Computed values

YIrZn (No. 62), 193Ir Mössbauer spectrum by r2SCAN => iridium quadrupole splitting Δ 2.66 mm/s, main component Vzz of the EFG tensor at Ir 15.4 ×10²¹ V/m², η of the EFG at Ir 0.87
LaRhIr (No. 74) by r2SCAN => main component Vzz of the EFG tensor at Ir -24.9 ×10²¹ V/m², η of the EFG at Ir 0.14, Ir NQCC (absolute value) 492 MHz, Ir NQR frequency ν_NQR (highest line) 247 MHz
BaTiO3 (BTO) (No. 38), Mn substituting for Ti by r2SCAN with HSE06 band edges (remark: By its imaginary polar vibration the perfect crystal would distort at 0 K, and these numbers are for the undistorted form) => E(+/0) - E_VBM 0.82 eV, E_CBM - E(+/0) 2.92 eV, E(0/-) - E_VBM 2.37 eV, E_CBM - E(0/-) 1.38 eV, E(-/2-) - E_VBM 2.60 eV, E_CBM - E(-/2-) 1.14 eV
CoIr (Pmma) by r2SCAN+SOC => Co orbital moment for magnetization along the c axis 0.076 μ_B, Ir orbital moment for magnetization along the c axis 0.051 μ_B, local orbital moment on Co for spin quantisation along the a axis 0.076 μ_B, local orbital moment on Ir for spin quantisation along the a axis 0.039 μ_B
Ir2PtZn4 (No. 65), 193Ir Mössbauer spectrum by r2SCAN => iridium quadrupole splitting Δ -1.57 mm/s, main component Vzz of the EFG tensor at Ir -9.37 ×10²¹ V/m², η of the EFG at Ir 0.75
Gd3Sc5O12 (No. 230), 300 K by r2SCAN => % of heat-carrying phonon scattering from 4ph processes 7, percent of lattice heat conduction due to interband phonon tunneling 36
Sr5Bi2Te2S6 (P-3m1), electrons by HSE06+SOC => maximum power factor per unit relaxation time (PF/τ) at room temperature 1.9 ×10¹⁰ W/(m K² s), maximum power factor per unit relaxation time (PF/τ) at 600 K 3.4 ×10¹⁰ W/(m K² s), maximum power factor per unit relaxation time (PF/τ) at 900 K 5.2 ×10¹⁰ W/(m K² s)
AuSbSe (No. 7), 197Au Mössbauer spectrum by r2SCAN+rVV10 => gold quadrupole splitting Δ 2.79 mm/s, main component Vzz of the EFG tensor at Au 25.8 ×10²¹ V/m², η of the EFG at Au 0.34